compound, case, functional, remark, reaction energy (final less initial state) [eV]
oxygen vacancy (V_O) close to the interface between amorphous SiO₂ and amorphous InGaZnO₄, "0.7 Å into the amorphous InGaZnO4 from interface 2, total charge +1, reaction: H in the O vacancy → the vacancy + H on a nearby anion", HISS, one path at one site in one model; the reactants have a lower arrangement; the products have a lower arrangement; not checked against measurements, 0.53
"near-interface Si dangling-bond defect (two Ge neighbors, one Si neighbor) in HfO₂/SiO₂/strained Si₀.₇₅Ge₀.₂₅(001) (lattice-matched in plane to Si)", "0.6 Å into the Si0.75Ge0.25 from interface 4, the lower (001) face of Si0.75Ge0.25 against SiO2, total charge 0, reaction: Si-H + NH3 → Si-NH2 + H2", HSE06, one path at one site in one model; the bonds that change differ from those named; an end point may not be fully relaxed; the path dips below its end; not checked against measurements, 0.16
a Si dangling bond (backed by two O and one Si) near the interface of SiO2 on Si(110), "1.4 Å into the amorphous SiO2 from interface 1, total charge 0, reaction: Si• + H2O → Si-OH + H", HSE06, "one path at one site in one model; the released atom ends up bonded, not free; an end point may not be fully relaxed; the path dips below its start; not checked against measurements", -0.53
"dangling bond on a silicon atom with two nitrogen and one oxygen nearest neighbors, in the vicinity of the Si₄O₅N₂/Si(001) interface", "4.1 Å into the amorphous Si4O5N2 from interface 1, total charge 0, reaction: Si-H + H2O → Si-OH + H2", RPBE, one path at one site in one model; an end point may not be fully relaxed; not checked against measurements, -2.10
Ga dangling bond (two As and one O neighbours) near the interface of Al₂O₃ on Ga-terminated GaAs(001), "0.8 Å into the GaAs from interface 1, the upper cation-terminated (001) face of GaAs against Al2O3, total charge 0, reaction: Ga-H + HF → Ga-F + H2", RPBE, one path at one site in one model; the start is hardly a minimum; the products have a lower arrangement; not checked against measurements, -1.22
regular Si-N bond near the interface of Si3N4 on the polar faces of GaN, "1.1 Å into the amorphous Si3N4 from interface 2, the N face, (000-1), of GaN against Si3N4, total charge 0, reaction: Si-N + H2O → Si-OH + H-N", r²SCAN, one path at one site in one model; the bonds that change differ from those named; an end point may not be fully relaxed; may include a change elsewhere in the stack; the path dips below its end; not checked against measurements, -0.08
"near-interface regular Hf–O bond, a-HfO₂ on a-InGa₃Zn₂O₈", "3.0 Å into the amorphous HfO2 from interface 1, total charge 0, reaction: Hf-O + H2O → Hf-OH + H-O", RPBE, one path at one site in one model; may include a change elsewhere in the stack; the reactants have a lower arrangement; the products have a lower arrangement; not checked against measurements, 0.35
a regular O atom near the interface of amorphous Al2O3 on amorphous InGaZnO4, "6.4 Å into the amorphous InGaZnO4 from interface 1, total charge +1, reaction: among the atoms of O-H, a step that breaks In-O, Zn-O and O-H and forms Zn-O and O-H", HSE06, one path at one site in one model; not checked against measurements, 0.32
N3≡Ga• dangling bond near the SiO₂/GaN polar-face interfaces, "0.7 Å into the GaN from interface 1, the Ga face, (0001), of GaN against SiO2, total charge 0, reaction: Ga• + H2 → Ga-H + H", HSE06, "one path at one site in one model; the released atom ends up bonded, not free; the reactants have a lower arrangement; not checked against measurements", 0.14
"near-interface regular Zn–O bond, a-HfO₂ on a-InGaZn₄O₇", "0.2 Å into the amorphous HfO2 from interface 1, total charge 0, reaction: among the atoms of Zn-O + HF, a step that breaks Zn-O, Zn-O, Hf-O, Hf-F, Hf-O, Hf-O, Hf-F, Hf-O and O-H and forms Ga-O, Hf-O, Hf-O, Hf-O, Hf-F, Hf-F and O-H", HSE06, one path at one site in one model; not checked against measurements, 0.37
"threefold-coordinated Ge atom with one dangling bond and three Ge neighbours, near the interface between GeO₂ and Ge(001)", "1.5 Å into the Ge from interface 2, total charge 0, reaction: Ge-H → bare Ge + H in a nearby bond", HSE06, one path at one site in one model; may include a change elsewhere in the stack; the products have a lower arrangement; not checked against measurements, 1.27
oxygen vacancy (V_O) close to the interface between amorphous ZrO₂ and amorphous SiO₂, "1.2 Å into the amorphous ZrO2 from interface 1, total charge +1, reaction: H in the O vacancy → the vacancy + H on a nearby anion", HISS, one path at one site in one model; an end point may not be fully relaxed; the products have a lower arrangement; not checked against measurements, 2.51
an O vacancy near the interface of monoclinic HfO2(001) on amorphous SiO2, "0.2 Å into the monoclinic HfO2 from interface 1, total charge +1, reaction: H in the O vacancy → the vacancy + H on a nearby anion", HSE06, one path at one site in one model; an end point may not be fully relaxed; the path dips below its start; not checked against measurements, 1.52
"silicon dangling bond with two Si neighbors and one O neighbor, near the interface between Si(001) and HfO₂", "0.4 Å into the Si from interface 1, the upper (001) face of Si against HfO2, total charge +1, reaction: among the atoms of Si-H + H in a bond of the channel, a step that breaks Si-H, Si-O and Si-H and forms Si-Si, Si-H, O-H and Hf-O", HSE06, one path at one site in one model; not checked against measurements, 0.79
oxygen vacancy (V_O) close to the interface between amorphous Al₂O₃ and amorphous In₃GaZn₂O₈, "2.2 Å into the amorphous Al2O3 from interface 1, total charge +1, reaction: H in the O vacancy → the vacancy + H on a nearby anion", r²SCAN, one path at one site in one model; an end point may not be fully relaxed; the path dips below its start; the reactants have a lower arrangement; the products have a lower arrangement; not checked against measurements, 0.27
undercoordinated Si atom with three O neighbours near the interface of 4H-SiC/SiO₂ on the polar faces of the 4H-SiC, "4.6 Å into the amorphous SiO2 from interface 1, the Si face, (0001), of 4H-SiC against SiO2, total charge 0, reaction: Si• + H2O → Si-OH + H", HSE06, one path at one site in one model; not checked against measurements, -0.45
"an As dangling bond (backed by one Al, one Ga and one In) near the interface of Al2O3 on As-terminated In0.5Ga0.5As(001)", "1.0 Å into the In0.5Ga0.5As from interface 2, the lower As-terminated (001) face of In0.5Ga0.5As against Al2O3, total charge +1, reaction: As-H + H on an anion → bare As + H2", HSE06, one path at one site in one model; the bonds that change differ from those named; an end point may not be fully relaxed; the path dips below its start; not checked against measurements, 0.60
a Si dangling bond (backed by two Si and one Ge) near the interface of nitrided SiO2 on Si0.75Ge0.25(110) strained to Si, "0.6 Å into the Si0.75Ge0.25 from interface 1, total charge 0, reaction: Si• + H2 → Si-H + H", HISS, "one path at one site in one model; the released atom ends up bonded, not free; an end point may not be fully relaxed; the path dips below its end; the same calculation in HSE06 missed its lab check", 0.38
nitrogen vacancy (V_N) in the vicinity of the Si₂N₂O/Si(001) interface, "0.4 Å into the amorphous Si2N2O from interface 1, total charge +1, reaction: among the atoms of the N vacancy + H2, a step that breaks Si-Si and H-H and forms Si-H, Si-H and Si-H", HSE06, one path at one site in one model; the H2 is bound to the site; not checked against measurements, -1.83
an Al dangling bond (backed by three N) near the interface of Si3N4 on the polar faces of Al0.25Ga0.75N, "0.7 Å into the Al0.25Ga0.75N from interface 1, the metal face, (0001), of Al0.25Ga0.75N against Si3N4, total charge 0, reaction: Al-H + H′2 → Al-H′ + HH′", HSE06, one path at one site in one model; not checked against measurements, 0.00
Si dangling bond (backed by two O and one Ge) near the interface of SiO2 on Ge(001), "1.1 Å into the amorphous SiO2 from interface 2, total charge +1, reaction: Si-H + H in a bond of the channel → bare Si + H2", r²SCAN, one path at one site in one model; the bonds that change differ from those named; the same calculation in HSE06 missed its lab check, -0.45
C3≡Si• dangling bond near the Al₂O₃/4H-SiC(0001) interface, "0.9 Å into the 4H-SiC from interface 1, the Si face, (0001), of 4H-SiC against Al2O3, total charge 0, reaction: Si• + H2 → Si-H + H", RPBE, "one path at one site in one model; the end was held apart, and is no minimum; the H2 is bound to the site; the same calculation in HSE06 missed its lab check", 0.32
"dangling bond on a silicon atom with two Si and one O nearest neighbors, in the vicinity of the interface of the Si(001)/SiO₂/HfO₂ stack", "0.6 Å into the Si from interface 1, the upper (001) face of Si against SiO2, total charge -1, reaction: Si-H + H in a bond of the channel → bare Si + H2", HISS, one path at one site in one model; the bonds that change differ from those named; an end point may not be fully relaxed; the same calculation in HSE06 missed its lab check, -1.12
oxygen vacancy (V_O) close to the interface between amorphous HfO₂ and amorphous In₃GaZn₂O₈, "2.8 Å into the amorphous In3GaZn2O8 from interface 2, total charge +1, reaction: H in the O vacancy → the vacancy + H on a nearby anion", HISS, one path at one site in one model; the reactants have a lower arrangement; the products have a lower arrangement; not checked against measurements, 0.39